Simulation summary

| Crystal | Space group | System | lab value | Theory | Remark | Result |
|---|---|---|---|---|---|---|
| InPS2Se2 | P1 | - | - | HSE06 | doubtful | harmonic average of the effective mass of holes over crystal directions 0.809 m_e |
| CdI3 | C2, no. 5 | +2.4% biaxial strain in the (100) plane, other dimensions held | - | PBEsol | - | harmonic average of the effective mass of holes over crystal directions 1.406 m_e; optical transition energy (median) 4.634 eV; total energy per atom referenced to zero strain 1.409 meV/atom; mean biaxial stress (tension positive) 0.239 GPa |
| cinnabar-type HgSe | P3221 | at 2 GPa | HgSe (zinc blende, F-43m) at ambient pressure: hole mass 0.78 m_e | r2SCAN+D3(BJ) | - | harmonic average of the effective mass of holes over crystal directions 0.905 m_e |
| Ag4SF2 | I4/mmm | - | - | r2SCAN+D3(BJ) | - | harmonic average of the effective mass of holes over crystal directions 0.799 m_e |
| C4H6N2O4 | P-1, no. 2 | at 1 GPa | - | r2SCAN+D3(BJ)-ATM | doubtful | harmonic average of the effective mass of holes over crystal directions 3.212 m_e |
| orthorhombic SnSe | Pnma, no. 62 | +4.5% shear strain between [100] and [001] | unstrained SnSe (orthorhombic, distorted NaCl, Pnma): hole mass 0.15 m_e | r2SCAN+rVV10 | - | harmonic average of the effective mass of holes over crystal directions 0.304 m_e; total energy per atom referenced to zero strain 3.335 meV/atom; shear component of the stress tensor 0.860 GPa |
| wurtzite-derived Mg2PN3 | - | +1.2% biaxial strain in the (100) plane | - | mBEEF | - | harmonic average of the effective mass of holes over crystal directions 1.205 m_e |
| cubic Hf3N4 | - | +2.4% uniaxial strain along [111] | - | PBEsol | - | harmonic average of the effective mass of holes over crystal directions 0.548 m_e; total energy per atom referenced to zero strain 6.240 meV/atom; stress along the uniaxial loading direction (positive for tension) 7.610 GPa |
| PbCd5Se4Te2 | P3m1, no. 156 | - | - | PBEsol | - | harmonic average of the effective mass of holes over crystal directions 0.282 m_e |
| BaLiBi | P63/mmc, no. 194 | +5.4% shear strain between [0001] and [1-100] | - | PBEsol | - | harmonic average of the effective mass of holes over crystal directions 0.111 m_e; total energy per atom referenced to zero strain 7.635 meV/atom; shear component of the stress tensor 1.394 GPa |
| C2H8N2 | P21/c, no. 14 | at 3 GPa | - | TASK | doubtful | harmonic average of the effective mass of holes over crystal directions 1.093 m_e |
| ordered BeZnS0.5Te1.5 | R3m, no. 160 | - | - | GAM | - | harmonic average of the effective mass of holes over crystal directions 0.319 m_e; G_Hill 30.28 GPa; isotropic Young's modulus in the Voigt–Reuss–Hill (VRH) scheme 74.63 GPa; elastic stiffness constant C11 88.56 GPa; elastic stiffness constant C12 25.61 GPa |